Simulation summary

1. a-SiO2 at a surface coverage of 4.1 OH/nm², reaction (O)2BCl* + H2O → (O)2B(OH)* + HCl (co-reactant's ligand exchange; following O-H* + BCl3 → O-BCl2* + HCl and then O-H* + O-BCl2* → (O)2BCl* + HCl; the grafted B is bonded to two O of the surface), simulation box cross-sectional area: 1.45 nm2: rev-vdW-DF2//r2SCAN+rVV10 (remark: not checked against measurements; one patch of a glass that a learned potential made) reactant adsorption energy (negative if bound) -0.43 eV, reaction energy after byproduct desorption, relative to the separated reactants -0.40 eV, ΔE from infinitely separated reactants to infinitely separated products for the best of the sites tested -0.72 eV, ΔE_rxn from separated reactants to products still adsorbed on the surface -0.69 eV, volatile by-product desorption energy 0.30 eV